Computed values

trigonal Sr2CdH6 (P-3m1), in the Sr2MgH6 lattice by mBEEF → calculated VBM–CBM gap 1.61 eV
tetragonal NbW3Co8 (P-4m2) by HSE06 → calculated VBM–CBM gap 0.00 eV
cubic Fe4PtPd (F-43m) by BEEF-vdW → calculated VBM–CBM gap 0.00 eV
orthorhombic Na2AuBi (Cmcm) by HSE06 (remark: doubtful) → calculated VBM–CBM gap 0.71 eV
orthorhombic PbZrSe3 (Pnma) by HSE03 → calculated VBM–CBM gap 1.40 eV
mu-Nb7Co6, +1.5% [11-20] uniaxial strain by LDA → calculated VBM–CBM gap 0.00 eV
orthorhombic diindium trioxide (In2O3) (Cmc2_1) by HSEsol → calculated VBM–CBM gap 2.63 eV; vs lab value: In2O3 (Ia-3): band gap = 2.7 eV (300 K, indirect)
Ag2HgSiSeTe3 (Cm) by r2SCAN → calculated VBM–CBM gap 0.45 eV
monoclinic Y5HfN6 (C2/m), at 15 GPa by HSE12s → calculated VBM–CBM gap 0.00 eV
monoclinic GaAl5P4As2 (Cm), (001) biaxial strain, ε∥ = +2%, ε⊥ = 0 by r2SCAN → calculated VBM–CBM gap 1.82 eV
orthorhombic Nb4Mo3Ru (Pmmm), +1% (001) biaxial strain by PBEsol → calculated VBM–CBM gap 0.00 eV
UCdO4 (R-3m), +4.5% biaxial strain in the (0001) plane by DD-RSH-CAM → calculated VBM–CBM gap 4.57 eV
monoclinic Ag2HgSnS2Te2 (C2) by evGW0@r2SCAN → calculated VBM–CBM gap 0.33 eV
monoclinic Ga4In4As6BiSb (Pm) by PBEsol → calculated VBM–CBM gap 0.00 eV
trigonal In2TiF6 (P-3m1), +1.6% [1-100] uniaxial strain by HSE06 → calculated VBM–CBM gap 3.99 eV
orthorhombic TaNb2Cr2N5 (Imm2), at 15 GPa by HSE06 → calculated VBM–CBM gap 0.00 eV